Calculated properties

We ran GGA-PBEsol on diffusion of the Ir self-interstitial along the Σ3 (111)[1-10] symmetric tilt grain boundary in CsCl-type IrAl (remark: not checked against measurements) and found that its energy change on moving the defect from bulk IrAl to the boundary (negative if energetically favourable) is -8.53 eV.